Calculated properties

* Ti-W-Rh compound Ti3W2Rh (P4/mmm): MS2 density of states within about 0.4 eV of the Fermi energy 0.974 states/eV per atom
* BAl6P2As5 (Imm2): PET-OMAD-S (machine-learned potential) bulk modulus B 78 GPa